First-principles data

compound, symmetry, functional, remark, formation energy from the elements [eV atom⁻¹]
La₄YSi₂O₁₂, Cm, DFT (r2SCAN), -, -3.34
GaIn₂AlN₄, Cmmm, SevenNet-0 (machine-learned potential), -, -0.07
SrHg2Sn2, I4/mmm, DFT-PBEsol, -, -0.39
InWO4, Cmmm, mBEEF, doubtful: it includes the strain energy of another functional's geometry, -1.93
Cd5Cu, Pmmm, hybrid DFT (HSE06), -, 0.01
TiMo₂, Fd3̄m, SevenNet-l3i5 (machine-learned potential), -, -0.06
CaSi₂Al₂, P4/nmm, DFT (r2SCAN), -, -0.18
Cu₂CdGeSe₂S₂, P1, MACE-MPA-0 (machine-learned potential), -, -0.37
Pb2GeTe2F2, P-4m2, hybrid DFT (HSE06), -, -1.04
Sc₂S₂BrI, Pmm2, PET-OMat-S+D3(BJ) (machine-learned potential), -, -1.95
ScNi₂B₂, C2/c, r²SCAN+rVV10, -, -0.58
ordered ZnTe₀.₅Se₀.₅, Cm, DFT-PBEsol, -, -0.38